Computed values

We ran HSE06 on a Ru-for-Al substitution (Ru_Al) in corundum (aluminum(III) oxide) (net spin 1 μB at charge -2 and 2 μB at charge -3, in a metastable form at charge -2) (remark: one charge is never the lowest (negative U); the carrier changes its orbital on the way; such barriers missed their lab check, and real ones can be far lower) and found that its Eb,n (classical, CC diagram, q = -2 before capture) is 0.16 eV and its electron capture barrier from Marcus theory (initial charge state -2) is 0.14 eV. When the reaction O-H* + HfCl4 → O-HfCl3* + HCl at a full inhibitor layer of aniline (bound by aniline + OH* → C6H6N* + H2O; 2.7 per nm²) on non-crystalline TiO₂ with 4.1 surface OH groups per square nanometer (1.46 nm² cell, gas at 10 Pa) is calculated with transition-state theory on HSE06-D3(BJ)//r2SCAN+rVV10 (remark: not checked against measurements; from a constrained structure, not a true saddle; one patch of a glass that a learned potential made; with estimated vibrations), the lg of the reactive collision probability at the surface at 250 °C is 0.0.